Calculated properties

## a-SiO2 surface at a free OH coverage of 1.4 per nm², one impact of a neutral 25 eV Ne atom, incident along the normal, aimed at a point 0.1 Å from the highest Si atom, on a line that passes 1.28 Å from O at the top and 1.96 Å from H 0.1 Å above the top, slab at 0 K, depths below the host's highest atom, negative above it
r²SCAN molecular dynamics results
remark: the total energy wasn't well conserved; one trajectory, not a mean; a learned potential made the glass
kinetic energy of the slab (at 0.8 fs): 0.00 eV
kinetic energy of the slab (at 5.1 fs): 0.00 eV
kinetic energy of the slab (at 9.3 fs): 0.08 eV
kinetic energy of the slab (at 14 fs): 1.68 eV
kinetic energy of the slab (at 18.7 fs): 6.23 eV
kinetic energy of the slab (at 21.2 fs): 9.46 eV

## a 3-atom Nb cluster on W(110), with half a layer of O in threefold hollows (2×1), lowest form found, including any reaction with the surface
PBEsol results
remark: the same calculation in r2SCAN+rVV10 missed its lab check; it reacts with the surface, and a lower structure may well be missing; the program warned about an electronic state
binding energy per atom against free atoms (positive if bound): 7.50 eV

## polar o-Hf0.5Zr0.5O2 with 12.5% of the cations replaced by Sc and 3.12% of the O sites left vacant as compensation, (111) film, equibiaxial strain 0%, one SQS realization, cell contents Hf14Zr14Sc4O62
r²SCAN+rVV10 results
mean Bader charge of Hf: 2.73 e

## NH2/OH/NH-terminated a-Si2N2O (1.7, 3.4 and 3.4 groups/nm², respectively), etch step (*NH)2(*O)Si(OH) + HCl(g) → (*NH)2(*O)SiCl + H2O(g) (HCl replacing OH), Si site with initial bond lengths Si-O 1.62, 1.66 Å and Si-N 1.70, 1.73 Å, breaking the 1.62 Å bond, 1.18 nm² cell
r²SCAN+rVV10 results
remark: its edge-sharing tetrahedra may be unusually reactive; one patch of a glass that a learned potential made; one site of one small amorphous model; the surface is metastable, as it has a lower form
zero-point correction to the reaction energy (from the separated reactants to the separated products): 0.04 eV

## sliding vdW heterobilayer (top layer MgCl2, bottom layer SnS2, 0° twist, initial stacking AbC AbC, final stacking AbC BcA), site order bottom to top, uppercase = anion, coherently strained layers
optB86b-vdW results
remark: not checked against measurements; this method probably binds layers somewhat too strongly
interlayer binding energy (in AbC AbC stacking): 16.94 meV/Å²
sliding barrier (out of AbC AbC stacking): 12.31 meV per unit cell
sliding barrier per area (out of AbC AbC stacking): 1.065 meV/Å²
sliding barrier (out of AbC BcA stacking): 10.65 meV per unit cell

## reaction S(O)2(OH)(OOH) + Ge(GeH3)4 → H2SO4 + Ge(GeH3)3(OGeH3) in aqueous solution, undissociated species, c = 1 mol/L, pure H2O as implicit solvent only
ωB97M-V/SMD//B3LYP-D4 results
remark: checked against only a few measurements
Gibbs energy of reaction at 25 °C: -351.1 kJ/mol
electronic energy of reaction: -352.1 kJ/mol

## tetragonal ZrO2:Sn (P42/nmc, Sn at 6.25% of cations), εxx = εyy = -2% referred to the polar phase's (111) plane, this phase's own lowest-energy orientation, one SQS realization, Zr30Sn2O64
r²SCAN+rVV10 results
remark: this method missed its lab check; functionals disagree widely
mean static permittivity (at fixed strain): 51.2
static permittivity normal to the film (at fixed strain, with its fourfold axis at about 55° to the film's normal): 72.1
lowest principal static permittivity (at fixed strain): 17.8
middle principal static permittivity (at fixed strain): 39.4
highest principal static permittivity (at fixed strain): 96.3

## protonolysis reaction Ga(CH3O)2(CH3)(g) + CH3OH(g) → Ga(CH3O)3(g) + CH4(g)
ωB97X-D3(BJ) results
Ga-O distance (new bond in the first product): 1.77 Å
Ga-O Mayer bond order (new bond in the first product): 1.11
Hirshfeld charge on the Ga in the first product: 0.69 e
H-C distance (new bond in the second product): 1.10 Å
H-C Mayer bond order (new bond in the second product): 1.00